Calculated properties

TaNb6W (space group P4/mmm) was studied in r2SCAN, where its imaginary part of the interband dielectric function at 0.5 eV equals 35, its imaginary part of the interband dielectric function at 0.75 eV equals 11, its imaginary part of the interband dielectric function at 1 eV equals 8.5, its imaginary part of the interband dielectric function at 1.25 eV equals 10, its imaginary part of the interband dielectric function at 1.5 eV equals 13 and its imaginary part of the interband dielectric function at 2 eV equals 19. Within r²SCAN+rVV10, AuF (space group Pnma, #62) is found to have an imaginary part of the interband dielectric function at 0.5 eV of 5.2, an imaginary part of the interband dielectric function at 0.75 eV of 4.0, an imaginary part of the interband dielectric function at 1 eV of 3.7, an imaginary part of the interband dielectric function at 1.25 eV of 3.8, an imaginary part of the interband dielectric function at 1.5 eV of 4.5 and an imaginary part of the interband dielectric function at 2 eV of 8.2. HfNi4Si2 (space group P42/mnm) was studied in r2SCAN, where its imaginary part of the interband dielectric function at 3 eV equals 9.5 and its imaginary part of the interband dielectric function at 5 eV equals 8.9. rhombohedral graphite (C) (space group R-3m, #166) was studied in r²SCAN+rVV10, where its imaginary part of the interband dielectric function at 0.5 eV equals 19, its imaginary part of the interband dielectric function at 0.75 eV equals 13, its imaginary part of the interband dielectric function at 1 eV equals 9.7, its imaginary part of the interband dielectric function at 1.25 eV equals 8.0, its imaginary part of the interband dielectric function at 1.5 eV equals 6.9 and its imaginary part of the interband dielectric function at 2 eV equals 5.7. Within r2SCAN, Sc3Co2NiSn3 (space group P-62m, #189) is found to have an imaginary part of the interband dielectric function at 0.5 eV of 12, an imaginary part of the interband dielectric function at 0.75 eV of 15, an imaginary part of the interband dielectric function at 1 eV of 25, an imaginary part of the interband dielectric function at 1.25 eV of 28, an imaginary part of the interband dielectric function at 1.5 eV of 25 and an imaginary part of the interband dielectric function at 2 eV of 27. Within r2SCAN, Mg3Rh5P2 (space group P4/mbm, #127) is found to have an imaginary part of the interband dielectric function at 3 eV of 8.7 and an imaginary part of the interband dielectric function at 5 eV of 7.9. ScZr3Ru4 (space group Pmmm, #47) was studied in r2SCAN, where its imaginary part of the interband dielectric function at 0.5 eV equals 15, its imaginary part of the interband dielectric function at 0.75 eV equals 18, its imaginary part of the interband dielectric function at 1 eV equals 13, its imaginary part of the interband dielectric function at 1.25 eV equals 22, its imaginary part of the interband dielectric function at 1.5 eV equals 27 and its imaginary part of the interband dielectric function at 2 eV equals 22. Within r2SCAN, Zr3GaP (space group Cmcm) is found to have an imaginary part of the interband dielectric function at 3 eV of 12 and an imaginary part of the interband dielectric function at 5 eV of 9.9. Within r2SCAN, BaNi2Cu (space group R-3m) is found to have an imaginary part of the interband dielectric function at 0.5 eV of 20, an imaginary part of the interband dielectric function at 0.75 eV of 21, an imaginary part of the interband dielectric function at 1 eV of 14, an imaginary part of the interband dielectric function at 1.25 eV of 14, an imaginary part of the interband dielectric function at 1.5 eV of 20 and an imaginary part of the interband dielectric function at 2 eV of 14. ScRhPtAl (space group F-43m, #216) was studied in r2SCAN, where its imaginary part of the interband dielectric function at 3 eV equals 10 and its imaginary part of the interband dielectric function at 5 eV equals 14. Hf2RuRh (space group Pmma, #51) was studied in r2SCAN, where its imaginary part of the interband dielectric function at 0.5 eV equals 66, its imaginary part of the interband dielectric function at 0.75 eV equals 30, its imaginary part of the interband dielectric function at 1 eV equals 19, its imaginary part of the interband dielectric function at 1.25 eV equals 18, its imaginary part of the interband dielectric function at 1.5 eV equals 15 and its imaginary part of the interband dielectric function at 2 eV equals 14. Within r2SCAN, SrRh12Si6 (space group R-3m) is found to have an imaginary part of the interband dielectric function at 0.5 eV of 72, an imaginary part of the interband dielectric function at 0.75 eV of 47, an imaginary part of the interband dielectric function at 1 eV of 31, an imaginary part of the interband dielectric function at 1.25 eV of 25, an imaginary part of the interband dielectric function at 1.5 eV of 20 and an imaginary part of the interband dielectric function at 2 eV of 18. CoNi4Rh4 (space group I4/mmm) was studied in r2SCAN, where its imaginary part of the interband dielectric function at 3 eV equals 14 and its imaginary part of the interband dielectric function at 5 eV equals 4.9. TiNbC (space group R-3m, #166) was studied in r2SCAN, where its imaginary part of the interband dielectric function at 0.5 eV equals 68, its imaginary part of the interband dielectric function at 0.75 eV equals 39, its imaginary part of the interband dielectric function at 1 eV equals 27, its imaginary part of the interband dielectric function at 1.25 eV equals 24, its imaginary part of the interband dielectric function at 1.5 eV equals 27 and its imaginary part of the interband dielectric function at 2 eV equals 17. Within r2SCAN, MgPd3In3 (space group R-3m, #166) is found to have an imaginary part of the interband dielectric function at 3 eV of 7.1 and an imaginary part of the interband dielectric function at 5 eV of 5.8. Sr2PtIn (space group Amm2, #38) was studied in r2SCAN, where its imaginary part of the interband dielectric function at 3 eV equals 6.8 and its imaginary part of the interband dielectric function at 5 eV equals 3.5. HfCuGa (space group P63mc, #186) was studied in r2SCAN, where its imaginary part of the interband dielectric function at 0.5 eV equals 1.3, its imaginary part of the interband dielectric function at 0.75 eV equals 28, its imaginary part of the interband dielectric function at 1 eV equals 25, its imaginary part of the interband dielectric function at 1.25 eV equals 22, its imaginary part of the interband dielectric function at 1.5 eV equals 35 and its imaginary part of the interband dielectric function at 2 eV equals 19. Nb6Zn6N (space group Fd-3m, #227) was studied in r2SCAN, where its imaginary part of the interband dielectric function at 3 eV equals 20 and its imaginary part of the interband dielectric function at 5 eV equals 9.6. Within r2SCAN, CaMg2Ag2 (space group I4/mmm, #139) is found to have an imaginary part of the interband dielectric function at 3 eV of 3.3 and an imaginary part of the interband dielectric function at 5 eV of 2.7. Ti3Ni12Si (space group P4/mmm, #123) was studied in r2SCAN, where its imaginary part of the interband dielectric function at 0.5 eV equals 26, its imaginary part of the interband dielectric function at 0.75 eV equals 31, its imaginary part of the interband dielectric function at 1 eV equals 44, its imaginary part of the interband dielectric function at 1.25 eV equals 55, its imaginary part of the interband dielectric function at 1.5 eV equals 53 and its imaginary part of the interband dielectric function at 2 eV equals 36. ZnSbF6 (space group R-3, #148) was studied in r2SCAN, where its imaginary part of the interband dielectric function at 0.5 eV equals 0.00, its imaginary part of the interband dielectric function at 0.75 eV equals 0.00, its imaginary part of the interband dielectric function at 1 eV equals 0.00, its imaginary part of the interband dielectric function at 1.25 eV equals 0.00, its imaginary part of the interband dielectric function at 1.5 eV equals 0.00 and its imaginary part of the interband dielectric function at 2 eV equals 0.00. Rh5PdZn6 (space group Cmmm, #65) was studied in r2SCAN, where its imaginary part of the interband dielectric function at 0.5 eV equals 35, its imaginary part of the interband dielectric function at 0.75 eV equals 20, its imaginary part of the interband dielectric function at 1 eV equals 15, its imaginary part of the interband dielectric function at 1.25 eV equals 12, its imaginary part of the interband dielectric function at 1.5 eV equals 12 and its imaginary part of the interband dielectric function at 2 eV equals 15. Mg6IrPd2 (space group P-3m1) was studied in r2SCAN, where its imaginary part of the interband dielectric function at 0.5 eV equals 73, its imaginary part of the interband dielectric function at 0.75 eV equals 64, its imaginary part of the interband dielectric function at 1 eV equals 47, its imaginary part of the interband dielectric function at 1.25 eV equals 26, its imaginary part of the interband dielectric function at 1.5 eV equals 18 and its imaginary part of the interband dielectric function at 2 eV equals 15. Within r2SCAN, CoSn8 (space group P-62m, #189) is found to have an imaginary part of the interband dielectric function at 0.5 eV of 69, an imaginary part of the interband dielectric function at 0.75 eV of 73, an imaginary part of the interband dielectric function at 1 eV of 82, an imaginary part of the interband dielectric function at 1.25 eV of 81, an imaginary part of the interband dielectric function at 1.5 eV of 64 and an imaginary part of the interband dielectric function at 2 eV of 37.